Computed values

r2SCAN predicts that ScZr2Sb2 (P4/mbm) has an electrons per atom (filled shells, Sb 5p) of 3.7 and a band centre from the Fermi level (filled shells, Sb 5p) of -3.59 eV.
r2SCAN+rVV10 gives C12H14Br2N2Zn (C2/c) an electrons per atom (filled shells, C 2p) of 2.9, a band centre from the valence band top (filled shells, C 2p) of -4.37 eV, an electrons per atom (filled shells, Br 4p) of 5.7 and a band centre from the valence band top (filled shells, Br 4p) of -1.44 eV.
r2SCAN gives Sn3Au6Ca2 (P-62m) an electrons per atom (filled shells, Au 5d) of 9.7, a band centre from the Fermi level (filled shells, Au 5d) of -4.79 eV, an electrons per atom (filled shells, Sn 5s) of 1.6, a band centre from the Fermi level (filled shells, Sn 5s) of -7.94 eV, an electrons per atom (filled shells, Sn 5p) of 3.3 and a band centre from the Fermi level (filled shells, Sn 5p) of -3.38 eV.
r2SCAN+rVV10 gives C9H9FN2O (P-1) an electrons per atom (filled shells, N 2p) of 3.5, a band centre from the valence band top (filled shells, N 2p) of -5.24 eV, an electrons per atom (filled shells, F 2p) of 5.3 and a band centre from the valence band top (filled shells, F 2p) of -6.04 eV.
r2SCAN+U predicts that Cr2SrO4 (P2_1/m) has an electrons per atom (filled shells, Cr 3d) of 4.1, a band centre from the valence band top (filled shells, Cr 3d) of -2.28 eV, an electrons per atom (filled shells, O 2p) of 5.1 and a band centre from the valence band top (filled shells, O 2p) of -3.32 eV.
r2SCAN gives K2TcBr2F4 (C2/m) an electrons per atom (filled shells, K 3p) of 6.0, a band centre from the valence band top (filled shells, K 3p) of -12.12 eV, an electrons per atom (filled shells, Tc 4d) of 4.7, a band centre from the valence band top (filled shells, Tc 4d) of -3.13 eV, an electrons per atom (filled shells, Br 4p) of 5.5 and a band centre from the valence band top (filled shells, Br 4p) of -1.83 eV.
r2SCAN gives Rh5WMg4 (P4/mmm) an electrons per atom (filled shells, W 5d) of 4.8, a band centre from the Fermi level (filled shells, W 5d) of -3.27 eV, an electrons per atom (filled shells, Rh 4d) of 8.7 and a band centre from the Fermi level (filled shells, Rh 4d) of -2.30 eV.
r2SCAN+U predicts that CrPbAsO6 (P312) has an electrons per atom (filled shells, Pb 6s) of 1.8, a band centre from the valence band top (filled shells, Pb 6s) of -5.67 eV, an electrons per atom (filled shells, Pb 6p) of 0.8, a band centre from the valence band top (filled shells, Pb 6p) of -4.14 eV, an electrons per atom (filled shells, Cr 3d) of 3.9 and a band centre from the valence band top (filled shells, Cr 3d) of -4.05 eV.
r2SCAN gives RbNH2SO3 (Pbca) an electrons per atom (filled shells, Rb 4p) of 6.0, a band centre from the valence band top (filled shells, Rb 4p) of -8.32 eV, an electrons per atom (filled shells, N 2p) of 4.3, a band centre from the valence band top (filled shells, N 2p) of -4.01 eV, an electrons per atom (filled shells, H 1s) of 0.5 and a band centre from the valence band top (filled shells, H 1s) of -6.78 eV.
r2SCAN+U predicts that ZrNpO3 (Pmc2_1) has an electrons per atom (filled shells, O 2p) of 4.8 and a band centre from the Fermi level (filled shells, O 2p) of -6.18 eV.
r2SCAN predicts that Al4Au3AgBa2 (P-4m2) has an electrons per atom (filled shells, Al 3p) of 2.5 and a band centre from the Fermi level (filled shells, Al 3p) of -2.68 eV.
r2SCAN gives TaIr5Al4 (P4/mmm) an electrons per atom (filled shells, Ta 5d) of 3.9, a band centre from the Fermi level (filled shells, Ta 5d) of -2.93 eV, an electrons per atom (filled shells, Ir 5d) of 8.1, a band centre from the Fermi level (filled shells, Ir 5d) of -3.77 eV, an electrons per atom (filled shells, Al 3p) of 2.2 and a band centre from the Fermi level (filled shells, Al 3p) of -5.34 eV.